First-principles data

Formula & Symmetry & Case & Theory & Result \\
\hline
La3AlTl3Sn2 & Cm & - & r²SCAN & DOS near EF (about ±0.4 eV) 0.334 states/eV per atom; E_mix (ref. La3Tl4Sn2 and La3Al4Sn2, both C2/m) 27.57 meV per atom \\
orthorhombic Co5Pt2Pd & Pmm2, orthorhombic & substitutional Au on the Pt site (next to 6 Co, 4 Pd and 2 Pt), 1 in 8 & PBEsol & DOS near EF (about ±0.4 eV) 1.122 states/eV per atom; spin polarisation of the electronic states near the Fermi level -55.66 %; net spin magnetization integrated over the cell 38.57 μ_B; maximum local spin moment 1.811 μ_B \\
MAX-phase V2GaC & - & substitutional Li on the Ga site, 1 in 8 & HSEsol+SOC & DOS near EF (about ±0.4 eV) 0.405 states/eV per atom \\
Mg5Sn2 & C2/c & neutral Sn vacancy, 28-atom cell & PBEsol & DOS near EF (about ±0.4 eV) 0.381 states/eV per atom \\